DFT results

| Crystal | Symmetry | System | Theory | Remark | Result | lab value |
|---|---|---|---|---|---|---|
| monoclinic HgCd<sub>5</sub>S<sub>3</sub>Se<sub>3</sub> | Cm, No. 8 | - | PET-OMAD-S (machine-learned potential) | - | atomic volume 26.5 Å³ per atom | - |
| tetragonal In<sub>5</sub>AlRb<sub>4</sub> | I4mm, No. 107 | - | TM | doubtful: the gap is so narrow that the bands may be crossed or inverted | calculated electronic band gap 0.14 eV | - |
| Bi<sub>5</sub>SbS<sub>3</sub>Te<sub>6</sub> | - | Se<sub>Te</sub> (site 2 of 6) in a sheet, 1 in 12 | HSE12s | - | calculated largest spacing between adjacent energy levels near the Fermi level 1.144 eV; calculated E<sub>gap</sub> (HOMO-LUMO) 1.144 eV | - |
| Ga3NP2 | Imm2 | (010) surface, 16.4 Å film | HSE06 hybrid DFT | - | electron affinity 4.57 eV | - |
| monoclinic Sn<sub>3</sub>NbTaS<sub>7</sub>Se<sub>3</sub> | Cm, No. 8 | - | HSE06+D3(BJ) | - | calculated electronic band gap 0.36 eV | - |
| Zr5Se7O | R3m | - | BLYP | doubtful: it includes the strain energy of another functional's geometry | heat of formation -1.64 eV per atom | - |
| Y5Ta2O12 | C2/m | - | MACE-MPA-0 (machine-learned potential) | - | K<sub>0</sub> 146 GPa | - |
| orthorhombic SiO<sub>2</sub> | Pnnm, No. 58 | - | TASK | - | calculated largest spacing between adjacent energy levels near the Fermi level 8.648 eV; calculated E<sub>gap</sub> (HOMO-LUMO) 8.648 eV | SiO2 (amorphous): band gap 8.9 eV (approximate) |
| rhombohedral GaAg<sub>2</sub>Ca(10-10) surface | R-3m, No. 166 | 3.9 Å film | r2SCAN meta-GGA | - | average distance from each atom to its closest neighbor 2.729 Å; extent of the slab's atomic coordinates along the surface normal 3.098 Å; minimum nearest-neighbour distance 2.512 Å | - |
| monoclinic Lu<sub>2</sub>Ge<sub>2</sub>O<sub>7</sub> | C2/m, No. 12 | Cl<sub>O</sub> (site 3 of 3), 1 in 21 | HSE06 hybrid DFT | - | average distance from the dopant site to its nearest neighbor 2.622 Å; change in average atomic volume 2.719 % | - |
| monoclinic Rh<sub>2</sub>SrAs<sub>2</sub>(001) surface | P2<sub>1</sub>/c, No. 14 | 16.7 Å film | HSE12s | - | WF 4.30 eV | - |
| cubic AlV<sub>3</sub> | Pm-3n, No. 223 | Cr<sub>Al</sub>, 1 in 8 | r2SCAN meta-GGA | - | D(E) averaged from about 0.4 eV below to about 0.4 eV above E<sub>F</sub> 1.108 states/eV per atom; DOS spin polarization near E<sub>F</sub> -12.84 %; net μ<sub>spin</sub> per cell 11.64 μ_B; largest single-site spin moment (m<sub>max</sub>) 1.615 μ_B | - |